| compound | symmetry | case | theory | volume [Å³ per atom] |
|---|---|---|---|---|
| HfTiSi2O8 | No. 21 | -2.25% uniaxial strain along [010] | r2SCAN | 11 |
| Cr2NiPtN (chromium nickel platinum nitride) | No. 123 | - | PET-OMat-S (machine-learned potential) | 12 |